First-principles data

Q: What does HSE06@PBE give for YLuO$_{3}$ [#156] (+1.6% strain applied along the [0001] axis)?
A: The calculated bandgap energy is 6.2 eV.

Task: estimate the PBE+D3(BJ) result for MgSnO$_{2}$ [#6] (P = 2.5 GPa) (remark: doubtful).
Answer: orientationally averaged effective hole mass (harmonic average) 2.513 m₀

Q: What does LAK give for ScInN$_{2}$ [#166] (under biaxial strain of +2% in the (0001) plane, other dimensions fixed)?
A: The elastic strain energy is 13.64 meV atom⁻¹ and the half-trace of the in-plane stress tensor (compression negative) is 9.199 GPa.

Task: estimate the DFT-PBE result for rocksalt GeC (remark: doubtful).
Answer: mean density of states in a window of roughly ±0.2 eV centred on E$_{F}$ 0.435 states/eV per atom

Task: estimate the DFT-PBE result for BaSrNiO$_{3}$ [#44] (P = 3 GPa).
Answer: net spin moment 0.0 Bohr magnetons per atom

Task: estimate the DFT-PBEsol result for LaRuFe$_{2}$O$_{6}$ [#146].
Answer: cell volume per atom 11 Å³/atom

Q: What does rVV10 give for WMoSTe$_{3}$ [#156] (+2.4% strain applied along the [1$\bar{1}$00] axis)?
A: The lattice parameter along the a axis is 3.558 Å, the c-axis lattice parameter is 13.70 Å, the mass per unit volume is 7.794 g/cm^3, the mean nearest-neighbour distance is 2.667 Å, the distance from tellurium to the closest atom in its first coordination shell is 2.750 Å and the maximum first-shell bond length around tellurium is 2.786 Å.

Q: What does DFT-PBEsol give for cubic perovskite KSnI$_{3}$ [#221]?
A: The cell volume per atom is 45 Å³/atom.

Q: What does PW91 give for Ge$_{3}$SiO$_{8}$ [#10] (+1.6% (010) biaxial strain)?
A: The orientationally averaged effective hole mass (harmonic average) is 1.359 m₀.

Q: What does DFT-PBEsol give for CSi$_{3}$ [#115] (remark: without LO-TO splitting)?
A: The highest optical phonon frequency at Γ is 625 cm⁻¹.

Q: What does PBE+D3(BJ) give for clinoenstatite (MgSiO3) [P21/c] (+1.6% biaxial strain in the (010) plane)?
A: The conduction-band effective mass is 0.43 m₀.

Task: estimate the DFT-PBEsol result for Y$_{4}$Ti$_{3}$SnO$_{14}$ [#166] ([1$\bar{1}$00], [11$\bar{2}$0] shear strain component = +1.5%) (remark: doubtful).
Answer: orientationally averaged effective hole mass (harmonic average) 0.809 m₀